Q: What does DFT (r2SCAN) give for trigonal Al3GaIn2N6 [P31m] (+2.4% uniaxial strain along [0001])?
A: The electron band mass is 0.19 m_e.

Q: What does r²SCAN+SOC give for Ba2ZrSnO6 [Fm-3m] (+3.6% shear strain between [001] and [110]) (remark: doubtful)?
A: The electron band mass is 0.46 m_e.

Task: estimate the DFT (r2SCAN) result for a nanosheet of SSeW (-2% biaxial strain in its plane).
Answer: electron band mass 0.60 m_e

Task: estimate the DFT (r2SCAN) result for cubic manganese gallium oxide (MnGa2O4) [Fd-3m].
Answer: electron band mass 0.28 m_e

Task: estimate the r²SCAN+rVV10 result for InGa2N3 [P63/mcm].
Answer: electron band mass 0.15 m_e

Task: estimate the DFT-PBE result for orthorhombic Ba3Hf2O9Zr [Cmmm].
Answer: electron band mass 0.50 m_e

Task: estimate the DFT-PBE result for a nanosheet of cadmium difluoride (CdF2).
Answer: electron band mass 0.56 m_e

Task: estimate the DFT (LDA) result for Sn2ZnO3 [P4mm] (remark: doubtful).
Answer: electron band mass 0.82 m_e

Task: estimate the DFT (r2SCAN) result for ZrSiN2O [Cc] (on the lattice of GeSiN2O).
Answer: electron band mass 1.67 m_e

Q: What does DFT (LDA) give for monoclinic Cu4GaIn3O8 [C2/m]?
A: The electron band mass is 0.47 m_e.

Task: estimate the DFT-PBE result for triclinic Al2O5Sn [P-1].
Answer: electron band mass 0.34 m_e

Task: estimate the DFT-PBEsol result for tetragonal yttrium orthoniobate (YNbO4) [P-4m2] (at 2 GPa) (remark: doubtful).
Answer: electron band mass 0.60 m_e

Q: What does DFT-PBEsol give for Sn2GeSiO8 [Pmmm] (+1.5% shear strain between [010] and [100])?
A: The electron band mass is 0.22 m_e.

Q: What does optB88-vdW give for InAlAsCl [R3m]?
A: The electron band mass is 0.51 m_e.

Q: What does GLLB-SC give for monoclinic Ge2HfO8Ti [C2/m] (-1% biaxial strain in the (010) plane)?
A: The electron band mass is 0.57 m_e.

Q: What does PBE+D3(BJ) give for orthorhombic MoS8W3 [Imm2] (-1% uniaxial strain along [100]) (remark: doubtful)?
A: The electron band mass is 0.53 m_e.

Task: estimate the DFT-PBEsol result for Ba2MgCl4I2 [I4/mmm] (remark: doubtful).
Answer: electron band mass 0.42 m_e

Task: estimate the DFT (r2SCAN) result for rhombohedral Al4InSb5 [R3m] (at 3 GPa) (remark: doubtful: two programs disagree under PBEsol).
Answer: electron band mass 0.31 m_e

Task: estimate the DFT (LDA) result for hexagonal MoSe4W [P-6m2].
Answer: electron band mass 0.47 m_e

Task: estimate the PBE+D3(BJ) result for monoclinic AlGa3N4 [Pm] (-2.25% biaxial strain in the (001) plane, other dimensions held).
Answer: electron band mass 0.23 m_e

Q: What does rSCAN give for cubic strontium hafnium oxide [Pm-3m]?
A: The electron band mass is 0.48 m_e.

Task: estimate the SCAN result for monoclinic cadmium metastannate (CdSnO3) [C2/m].
Answer: electron band mass 0.17 m_e

Q: What does DFT-PBE give for trigonal Ga2InO6Sc [P-3m1] (+3% shear strain between [0001] and [1-100])?
A: The electron band mass is 0.29 m_e.

Task: estimate the SCAN result for rhombohedral barium titanium trisulfide (BaTiS3) [R3m].
Answer: electron band mass 0.57 m_e

Task: estimate the GLLB-SC result for monoclinic Ge2STe [Cm] (remark: doubtful).
Answer: electron band mass 0.17 m_e

Q: What does DFT-PBE give for GeSiO4 [C2] (-1.2% uniaxial strain along [100])?
A: The electron band mass is 0.64 m_e.

Task: estimate the DFT-PBEsol result for rhombohedral AlGa2LuS6 [R3].
Answer: electron band mass 0.22 m_e

Task: estimate the DFT (LDA) result for rhombohedral Al2N5Sc2Y [R3m] (remark: doubtful: the gap is so narrow that the bands may be inverted).
Answer: electron band mass 0.31 m_e

Task: estimate the DFT-PBE result for monoclinic AlCu2GaO4 [P2/m] (at 7.5 GPa).
Answer: electron band mass 0.56 m_e

Q: What does r²SCAN+rVV10 give for rhombohedral diboron trioxide (B2O3) [R-3c] (+2% biaxial strain in the (0001) plane)?
A: The electron band mass is 0.64 m_e.

Task: estimate the DFT-PBE result for monoclinic Ge2MgN4Pb [Cm] (at 4 GPa).
Answer: electron band mass 0.58 m_e

Task: estimate the DFT (r2SCAN) result for rhombohedral CuF4Sb [R-3m].
Answer: electron band mass 1.15 m_e